DFT results

| crystal | symmetry | method | V/N [Å³ per atom] |
|---|---|---|---|
| HfNbTa2C4 | P2/m | optB86b-vdW | 11.5 |